Al3InZn4Ba2 (space group P-4m2) by r²SCAN -> reflectance (450 nm) 56 %, reflectance (550 nm) 54 %, reflectance (633 nm) 55 %, reflectance (650 nm) 54 %